First-principles data

r2SCAN meta-GGA run on amorphous InGaZnO₄ generated with a cooling rate of 3 K/ps, O atom (bonded to 4 In at 2.05 to 2.29 Å), pristine structure from quench run 4 (remark: such values missed their lab check; a learned potential made the glass) finished: electric quadrupole coupling constant C_Q of the O-17 nucleus = -1.59 MHz, quadrupole asymmetry parameter η = 0.79